scalar-relativistic Hartree-Fock run on single gas-phase pair of neutral Mg and Ar atoms, lowest electronic state found, relative to the separate atoms (remark: not checked against measurements) finished: interaction energy (1.5 Å apart) = 11.77 eV, interaction energy (1.6 Å apart) = 8.290 eV, interaction energy (1.8 Å apart) = 4.350 eV, interaction energy (2 Å apart) = 2.515 eV, interaction energy (2.2 Å apart) = 1.596 eV, interaction energy (2.4 Å apart) = 1.078 eV
scalar-relativistic MP2 run on single gas-phase pair of neutral O and W atoms, lowest electronic state found, relative to the separate atoms (remark: not checked against measurements) finished: interaction energy (0.2 Å apart) = 9266.3 eV, interaction energy (0.3 Å apart) = 3678.9 eV, interaction energy (0.35 Å apart) = 2449.9 eV, interaction energy (0.4 Å apart) = 1680.9 eV, interaction energy (0.45 Å apart) = 1189.5 eV, interaction energy (0.5 Å apart) = 861.9 eV
scalar-relativistic r2SCAN run on an isolated pair of neutral C and Mo atoms, lowest electronic state found, relative to the separate atoms (remark: not checked against measurements) finished: interaction energy (0.4 Å apart) = 1002.1 eV, interaction energy (0.45 Å apart) = 724.4 eV, interaction energy (0.5 Å apart) = 537.2 eV, interaction energy (0.6 Å apart) = 309.6 eV, interaction energy (0.7 Å apart) = 180.6 eV, interaction energy (0.8 Å apart) = 104.4 eV
scalar-relativistic Hartree-Fock run on an isolated pair of neutral Mg and Ge atoms, lowest electronic state found, relative to the separate atoms (remark: not checked against measurements) finished: interaction energy (0.2 Å apart) = 7352.8 eV, interaction energy (0.25 Å apart) = 4655.1 eV, interaction energy (0.3 Å apart) = 3049.0 eV, interaction energy (0.35 Å apart) = 2069.5 eV, interaction energy (0.4 Å apart) = 1445.1 eV, interaction energy (0.45 Å apart) = 1039.3 eV
scalar-relativistic Hartree-Fock run on single gas-phase pair of neutral Al and Ir atoms, lowest electronic state found, relative to the separate atoms (remark: not checked against measurements; lacks spin-orbit coupling, which matters here) finished: interaction energy (1.5 Å apart) = 12.07 eV, interaction energy (1.6 Å apart) = 7.051 eV, interaction energy (1.8 Å apart) = 1.732 eV, interaction energy (2 Å apart) = -0.234 eV
scalar-relativistic LDA run on single gas-phase pair of neutral Cu and Ba atoms, lowest electronic state found, relative to the separate atoms (remark: not checked against measurements) finished: interaction energy (1.3 Å apart) = 39.01 eV, interaction energy (1.4 Å apart) = 24.72 eV, interaction energy (1.5 Å apart) = 15.43 eV, interaction energy (1.6 Å apart) = 9.368 eV, interaction energy (1.8 Å apart) = 2.876 eV, interaction energy (2 Å apart) = 0.002 eV
scalar-relativistic Hartree-Fock run on an isolated pair of neutral F and Pb atoms, lowest electronic state found, relative to the separate atoms (remark: not checked against measurements; lacks spin-orbit coupling, which matters here) finished: interaction energy (1.5 Å apart) = 4.864 eV, interaction energy (1.6 Å apart) = 1.345 eV, interaction energy (1.8 Å apart) = -1.861 eV
scalar-relativistic PBE0 run on single gas-phase pair of neutral S and Bi atoms, lowest electronic state found, relative to the separate atoms (remark: not checked against measurements; lacks spin-orbit coupling, which matters here) finished: interaction energy (1 Å apart) = 164.5 eV, interaction energy (1.1 Å apart) = 109.2 eV, interaction energy (1.2 Å apart) = 73.07 eV, interaction energy (1.3 Å apart) = 48.53 eV, interaction energy (1.4 Å apart) = 31.51 eV, interaction energy (1.5 Å apart) = 19.64 eV
scalar-relativistic CCSD(T) run on single gas-phase pair of neutral Be and Ge atoms, lowest electronic state found, relative to the separate atoms (remark: not checked against measurements) finished: interaction energy (0.1 Å apart) = 8994.6 eV, interaction energy (0.125 Å apart) = 6249.5 eV, interaction energy (0.15 Å apart) = 4529.0 eV, interaction energy (0.2 Å apart) = 2573.1 eV, interaction energy (0.25 Å apart) = 1587.2 eV, interaction energy (0.3 Å apart) = 1050.6 eV
scalar-relativistic r2SCAN run on single gas-phase pair of neutral Ga and Nb atoms, lowest electronic state found, relative to the separate atoms (remark: not checked against measurements) finished: interaction energy (0.7 Å apart) = 594.9 eV, interaction energy (0.8 Å apart) = 352.2 eV, interaction energy (0.9 Å apart) = 219.5 eV, interaction energy (1 Å apart) = 140.6 eV, interaction energy (1.1 Å apart) = 90.99 eV, interaction energy (1.2 Å apart) = 59.08 eV
scalar-relativistic r2SCAN run on single gas-phase pair of neutral Be and Ru atoms, lowest electronic state found, relative to the separate atoms (remark: not checked against measurements) finished: interaction energy (1.5 Å apart) = 0.433 eV, interaction energy (1.6 Å apart) = -0.782 eV, interaction energy (1.8 Å apart) = -1.872 eV
scalar-relativistic Hartree-Fock run on single gas-phase pair of neutral Tc and Hg atoms, lowest electronic state found, relative to the separate atoms (remark: not checked against measurements) finished: interaction energy (0.4 Å apart) = 7833.6 eV, interaction energy (0.45 Å apart) = 5455.7 eV, interaction energy (0.5 Å apart) = 3895.3 eV, interaction energy (0.6 Å apart) = 2143.3 eV, interaction energy (0.7 Å apart) = 1247.4 eV, interaction energy (0.8 Å apart) = 737.7 eV
scalar-relativistic r2SCAN run on single gas-phase pair of neutral Sc and W atoms, lowest electronic state found, relative to the separate atoms (remark: not checked against measurements) finished: interaction energy (0.3 Å apart) = 8779.8 eV, interaction energy (0.35 Å apart) = 5858.0 eV, interaction energy (0.4 Å apart) = 4010.1 eV, interaction energy (0.45 Å apart) = 2800.2 eV, interaction energy (0.5 Å apart) = 2004.9 eV, interaction energy (0.6 Å apart) = 1098.6 eV
scalar-relativistic ωB97M-V run on single gas-phase pair of neutral Ca and Cs atoms, lowest electronic state found, relative to the separate atoms (remark: not checked against measurements) finished: interaction energy (3.25 Å apart) = 0.793 eV, interaction energy (3.5 Å apart) = 0.398 eV, interaction energy (3.75 Å apart) = 0.146 eV, interaction energy (4 Å apart) = 0.000 eV
scalar-relativistic PBE0 run on an isolated pair of neutral Sc and Ni atoms, lowest electronic state found, relative to the separate atoms (remark: not checked against measurements) finished: interaction energy (1.1 Å apart) = 35.07 eV, interaction energy (1.2 Å apart) = 19.81 eV, interaction energy (1.3 Å apart) = 10.65 eV, interaction energy (1.4 Å apart) = 5.194 eV, interaction energy (1.5 Å apart) = 2.043 eV, interaction energy (1.6 Å apart) = 0.248 eV
scalar-relativistic Hartree-Fock run on single gas-phase pair of neutral Sc and I atoms, lowest electronic state found, relative to the separate atoms (remark: not checked against measurements) finished: interaction energy (0.6 Å apart) = 1068.8 eV, interaction energy (0.7 Å apart) = 638.0 eV, interaction energy (0.8 Å apart) = 409.2 eV, interaction energy (0.9 Å apart) = 276.2 eV, interaction energy (1 Å apart) = 191.4 eV, interaction energy (1.1 Å apart) = 131.3 eV
scalar-relativistic LDA run on single gas-phase pair of neutral Mg and Xe atoms, lowest electronic state found, relative to the separate atoms (remark: not checked against measurements) finished: interaction energy (1.1 Å apart) = 82.50 eV, interaction energy (1.2 Å apart) = 58.93 eV, interaction energy (1.3 Å apart) = 42.81 eV, interaction energy (1.4 Å apart) = 31.26 eV, interaction energy (1.5 Å apart) = 22.78 eV, interaction energy (1.6 Å apart) = 16.56 eV
scalar-relativistic CCSD(T) run on single gas-phase pair of neutral Re and Pb atoms, lowest electronic state found, relative to the separate atoms (remark: not checked against measurements) finished: interaction energy (0.45 Å apart) = 8067.3 eV, interaction energy (1 Å apart) = 359.2 eV, interaction energy (1.1 Å apart) = 231.2 eV
scalar-relativistic MP2 run on single gas-phase pair of neutral Mg and Pd atoms, lowest electronic state found, relative to the separate atoms (remark: not checked against measurements) finished: interaction energy (2 Å apart) = -0.910 eV, interaction energy (2.2 Å apart) = -1.426 eV
scalar-relativistic Hartree-Fock run on single gas-phase pair of neutral Zn and Zr atoms, lowest electronic state found, relative to the separate atoms (remark: not checked against measurements) finished: interaction energy (0.7 Å apart) = 572.3 eV, interaction energy (0.8 Å apart) = 332.2 eV, interaction energy (0.9 Å apart) = 204.2 eV, interaction energy (1 Å apart) = 130.8 eV, interaction energy (1.1 Å apart) = 86.02 eV, interaction energy (1.2 Å apart) = 57.58 eV
scalar-relativistic Hartree-Fock run on single gas-phase pair of neutral V and Bi atoms, lowest electronic state found, relative to the separate atoms (remark: not checked against measurements) finished: interaction energy (0.3 Å apart) = 10623.7 eV, interaction energy (0.35 Å apart) = 7080.8 eV, interaction energy (0.4 Å apart) = 4844.1 eV, interaction energy (0.45 Å apart) = 3435.1 eV, interaction energy (0.5 Å apart) = 2508.1 eV, interaction energy (0.6 Å apart) = 1391.0 eV
scalar-relativistic r2SCAN run on single gas-phase pair of neutral Ne and Na atoms, lowest electronic state found, relative to the separate atoms (remark: not checked against measurements) finished: interaction energy (0.8 Å apart) = 83.24 eV, interaction energy (0.9 Å apart) = 56.22 eV, interaction energy (1 Å apart) = 35.07 eV, interaction energy (1.1 Å apart) = 21.50 eV, interaction energy (1.2 Å apart) = 13.17 eV, interaction energy (1.3 Å apart) = 8.098 eV
scalar-relativistic CCSD(T) run on single gas-phase pair of neutral N and Cr atoms, lowest electronic state found, relative to the separate atoms (remark: not checked against measurements) finished: interaction energy (0.1 Å apart) = 12038.1 eV, interaction energy (0.125 Å apart) = 8407.7 eV, interaction energy (0.15 Å apart) = 6145.3 eV, interaction energy (0.2 Å apart) = 3541.8 eV, interaction energy (0.25 Å apart) = 2191.9 eV, interaction energy (0.3 Å apart) = 1442.3 eV
scalar-relativistic Hartree-Fock run on single gas-phase pair of neutral Sc and Kr atoms, lowest electronic state found, relative to the separate atoms (remark: not checked against measurements) finished: interaction energy (1.2 Å apart) = 68.79 eV, interaction energy (1.3 Å apart) = 48.92 eV, interaction energy (1.4 Å apart) = 35.11 eV, interaction energy (1.5 Å apart) = 25.33 eV, interaction energy (1.6 Å apart) = 18.30 eV, interaction energy (1.8 Å apart) = 9.534 eV
scalar-relativistic r2SCAN run on single gas-phase pair of neutral S and Ga atoms, lowest electronic state found, relative to the separate atoms (remark: not checked against measurements) finished: interaction energy (0.5 Å apart) = 971.3 eV, interaction energy (0.6 Å apart) = 539.4 eV, interaction energy (0.7 Å apart) = 301.5 eV, interaction energy (0.8 Å apart) = 177.6 eV, interaction energy (0.9 Å apart) = 110.1 eV, interaction energy (1 Å apart) = 70.37 eV
scalar-relativistic LDA run on single gas-phase pair of neutral Ar and Mo atoms, lowest electronic state found, relative to the separate atoms (remark: not checked against measurements) finished: interaction energy (2 Å apart) = 2.182 eV, interaction energy (2.2 Å apart) = 1.077 eV, interaction energy (2.4 Å apart) = 0.448 eV, interaction energy (2.6 Å apart) = 0.160 eV, interaction energy (2.8 Å apart) = 0.028 eV, interaction energy (3 Å apart) = -0.031 eV
scalar-relativistic ωB97M-V run on single gas-phase pair of neutral Cl and Hg atoms, lowest electronic state found, relative to the separate atoms (remark: not checked against measurements) finished: interaction energy (2.2 Å apart) = -1.011 eV
scalar-relativistic Hartree-Fock run on an isolated pair of neutral S and Pb atoms, lowest electronic state found, relative to the separate atoms (remark: not checked against measurements) finished: interaction energy (0.3 Å apart) = 7728.1 eV, interaction energy (0.35 Å apart) = 5227.7 eV, interaction energy (0.4 Å apart) = 3647.0 eV, interaction energy (0.45 Å apart) = 2601.3 eV, interaction energy (0.5 Å apart) = 1900.8 eV, interaction energy (0.6 Å apart) = 1084.7 eV
scalar-relativistic MP2 run on single gas-phase pair of neutral Ca and Nb atoms, lowest electronic state found, relative to the separate atoms (remark: not checked against measurements; less sure, as one determinant describes the pair poorly) finished: interaction energy (2 Å apart) = 1.938 eV, interaction energy (2.2 Å apart) = 0.712 eV, interaction energy (2.4 Å apart) = 0.000 eV
scalar-relativistic LDA run on single gas-phase pair of neutral P and Ca atoms, lowest electronic state found, relative to the separate atoms (remark: not checked against measurements) finished: interaction energy (1 Å apart) = 77.86 eV, interaction energy (1.1 Å apart) = 48.83 eV, interaction energy (1.2 Å apart) = 30.84 eV, interaction energy (1.3 Å apart) = 19.71 eV, interaction energy (1.4 Å apart) = 12.75 eV, interaction energy (1.5 Å apart) = 8.273 eV
scalar-relativistic LDA run on single gas-phase pair of neutral K and Ru atoms, lowest electronic state found, relative to the separate atoms (remark: not checked against measurements) finished: interaction energy (2 Å apart) = -0.836 eV, interaction energy (2.2 Å apart) = -1.161 eV, interaction energy (2.4 Å apart) = -1.382 eV, interaction energy (2.6 Å apart) = -1.514 eV
scalar-relativistic Hartree-Fock run on single gas-phase pair of neutral N and K atoms, lowest electronic state found, relative to the separate atoms (remark: not checked against measurements) finished: interaction energy (0.1 Å apart) = 9902.4 eV, interaction energy (0.125 Å apart) = 6965.0 eV, interaction energy (0.15 Å apart) = 5153.4 eV, interaction energy (0.2 Å apart) = 3072.3 eV, interaction energy (0.25 Å apart) = 1947.5 eV, interaction energy (0.3 Å apart) = 1293.8 eV